At the transition-state theory on r2SCAN+rVV10 (no better than guessing on published processes) level, the initial uptake of Hf(NO3)4 after the inhibitor aniline (100 Pa; a layer with a one-molecule gap in each cell wherever it stays) on bare W(110) versus amorphous SiO2 with 4.1 OH per nm² (precursor at 10 Pa) (remark: this method missed its lab check on sticking probabilities; first steps on ideal surfaces, not a film's selectivity; one patch of a glass that a learned potential made; the limits are for a further step that takes 1 s or no time; the slab has a lower form; this approach missed its lab check on selectivity; uptake on W(110) may be too high) shows a lower bound on the uptake rate on W(110) relative to that on SiO$_2$ at 150 °C, as log10 of 0.0 and an upper bound for the uptake rate on W(110) relative to that on SiO$_2$, as log10, at 150 °C of 1.8.